Within SevenNet-0 (machine-learned potential), Hg2SnGeAs4 in I-42m (remark: without LO-TO splitting) is found to have a highest zone-center phonon of 209 cm⁻¹. Within PET-OMAD-S (machine-learned potential), Pb3HgSTe3 in Amm2 (remark: without LO-TO splitting) is found to have a highest zone-center phonon of 200 cm⁻¹. Within DFT (PBEsol), NiAs-type CrS in P63/mmc (on the lattice of NbS) (remark: without LO-TO splitting) is found to have a highest zone-center phonon of 251 cm⁻¹. Ta2Au2In in I4/mmm was studied in PET-OMAD-S (machine-learned potential) (remark: without LO-TO splitting), where its highest zone-center phonon equals 149 cm⁻¹. Within PET-OMAD-S (machine-learned potential), KSnH in Ama2 (remark: without LO-TO splitting) is found to have a highest zone-center phonon of 1439 cm⁻¹. Within DFT (LDA), RhNiZn2 in P4/mmm (remark: without LO-TO splitting) is found to have a highest zone-center phonon of 292 cm⁻¹. SnGe2Si5 in P3m1 was studied in PET-OMat-S (machine-learned potential) (remark: without LO-TO splitting), where its highest zone-center phonon equals 464 cm⁻¹. Eu3Sn2Se2Te3 in R3m was studied in MACE-MPA-0 (machine-learned potential) (remark: without LO-TO splitting), where its highest zone-center phonon equals 137 cm⁻¹. ordered Cd0.25Hg0.75Te in Amm2 (+5.4% shear strain between [001] and [100]) was studied in SG4 (remark: without LO-TO splitting), where its highest zone-center phonon equals 146 cm⁻¹. Zr4W in I4/m (on the lattice of Ta4W) was studied in DFT (PBEsol) (remark: without LO-TO splitting), where its highest zone-center phonon equals 234 cm⁻¹. Al6WO12 in R-3 (at 6 GPa) was studied in DFT (PBEsol) (remark: without LO-TO splitting), where its highest zone-center phonon equals 901 cm⁻¹. In2Al3PAs4 in I-4m2 (+3.6% shear strain between [001] and [100]) was studied in DFT (PBEsol) (remark: without LO-TO splitting), where its highest zone-center phonon equals 402 cm⁻¹. Within DFT (r2SCAN), GaAl2NP2 in P3m1 (+0.5% biaxial strain in the (0001) plane) (remark: without LO-TO splitting) is found to have a highest zone-center phonon of 596 cm⁻¹. Heusler Co2FeSi (-2.4% uniaxial strain along [001]) was studied in hybrid DFT (HSE06) (remark: without LO-TO splitting), where its highest zone-center phonon equals 336 cm⁻¹. W2Pt3 in I4/mmm was studied in hybrid DFT (HSE06) (remark: without LO-TO splitting), where its highest zone-center phonon equals 200 cm⁻¹. Within DFT (PBEsol), TiNi3Zn2 in P4/mmm (remark: without LO-TO splitting) is found to have a highest zone-center phonon of 263 cm⁻¹. LiCu3 in Pm-3m was studied in DFT (PBEsol) (remark: without LO-TO splitting), where its highest zone-center phonon equals 436 cm⁻¹. V3MoN4 in P-6m2 was studied in DFT (PBEsol) (remark: without LO-TO splitting), where its highest zone-center phonon equals 686 cm⁻¹. Within DFT (PBEsol), NiAs-type VS (remark: without LO-TO splitting) is found to have a highest zone-center phonon of 410 cm⁻¹. ordered Cs0.5Rb1.5Se in P-4m2 was studied in DFT (r2SCAN) (remark: without LO-TO splitting), where its highest zone-center phonon equals 108 cm⁻¹. BaPt4Cd in F-43m (-2% biaxial strain in the (001) plane) was studied in PET-MAD-S 1.6 (machine-learned potential) (remark: without LO-TO splitting), where its highest zone-center phonon equals 208 cm⁻¹. Within hybrid DFT (HSE06), Ti6O in P-31m (remark: without LO-TO splitting) is found to have a highest zone-center phonon of 511 cm⁻¹. Within DFT (r2SCAN), Cs2RbAlF6 in Fm-3m (remark: without LO-TO splitting) is found to have a highest zone-center phonon of 562 cm⁻¹. Within PET-OMat-S (machine-learned potential), BiSe2 in Ibam (remark: doubtful; without LO-TO splitting) is found to have a highest zone-center phonon of 140 cm⁻¹.